- Hf3SnO8 (space group Amm2): revTPSS (remark: doubtful: it includes the strain energy of another functional's geometry) formation energy -3.03 eV/atom
- CaPbSn2O6 (space group P4/mmm): r²SCAN formation energy -1.97 eV/atom
- CoFe3Ni2 (space group P4/mmm): SevenNet-0 (machine-learned potential) formation energy -0.06 eV/atom
- ordered SrTi0.5Hf0.5O3 (space group P4/mmm): SCAN (remark: doubtful: it includes the strain energy of another functional's geometry) formation energy -3.63 eV/atom
- Sr2In2AlPb (space group P3m1): r²SCAN (remark: doubtful: it includes the strain energy of another functional's geometry) formation energy -0.46 eV/atom
- ordered Hf0.25Ti0.75Si0.75Ge0.25 (space group Pm): DFT-LDA (remark: doubtful: it includes the strain energy of another functional's geometry) formation energy -0.80 eV/atom
- CaMoO6Pb2 (space group Fm-3m): GGA-PBEsol formation energy -1.88 eV/atom
- NbTa2O6 (space group P-3m1): r²SCAN (remark: doubtful: it includes the strain energy of another functional's geometry) formation energy -2.56 eV/atom
- titanium orthosilicate (TiSiO4) (space group Cmmm): GGA-PBEsol formation energy -2.92 eV/atom
- WNbS3Se (space group P3m1): SevenNet-0 (machine-learned potential) (remark: doubtful: it includes the strain energy of another functional's geometry) formation energy -0.83 eV/atom
- BrCdCsI2 (space group Fmmm): PBE+SOC formation energy -1.27 eV/atom
- AuCu3-type Sn3Th (space group Pm-3m): PET-MAD-S 1.6 (machine-learned potential) formation energy -0.45 eV/atom